Simulation summary

Crystal	Space group	Case	Theory	Remark	Surface energy per unit area [J/m^2]
GaAl2Sb3	P3m1	(11-20) surface, 8.8 Å film	DFT-PBE	-	0.50
Al2Cu	Pmmm	(110) surface, 8.7 Å film	AM05	doubtful: it includes the strain energy of another functional's geometry	1.15
K2MgMnF6	C2/m	(110) surface, 12.4 Å film	PET-OMat-S (machine-learned potential)	doubtful: the cells may differ in a second way, such as a distortion that only some of them made, so their differences needn't come from the stated change	0.34
Sc2InN3	Immm	(001) surface, 19.2 Å film	DFT (LDA)	doubtful: it includes the strain energy of another functional's geometry	2.97